With DFT (PBEsol), we obtain for HfAl$_{2}$F$_{8}$ [C2/m] a density of 4.259 g/cm³, a lattice constant a of 8.433 Å, a lattice constant b of 6.859 Å, a lattice constant c of 5.184 Å, a β of the conventional cell of 90.85 ° and a mean distance from the Al site to its 5 nearest neighbours of 1.933 Å.

With r2SCAN meta-GGA, we obtain for Sr$_{6}$In$_{2}$O [Fm-3m] a volume of 33.8 Å³/atom.

Calculations on CdIn3Ir4Rh4Al4 [P-43m] with DFT-LDA yield a density of states within about 0.4 eV of the Fermi level of 0.357 states/eV per atom.

Calculations on V$_{4}$RhPt [F-43m] with HSE06 hybrid DFT yield a density of states within about 0.2 eV of the Fermi level of 0.453 states/eV per atom.